Simulation summary

a-InGaZnO4 (cooling rate 3 K/ps), O atom (bonded to 2 Ga and 2 Zn; 3.20 Å from the defect) at interstitial H (charge -1; as H on metal; nearest metals Zn at 1.7 Å, In at 2.0 Å, Ga at 2.4 Å, Zn at 3.0 Å and Ga at 3.1 Å)
functional: r2SCAN
remark: such values missed their lab check; a learned potential made the glass; usually not the lowest form at this charge
¹⁷O QCC (C_Q): -2.33 MHz
asymmetry η_Q of the quadrupole coupling tensor: 0.77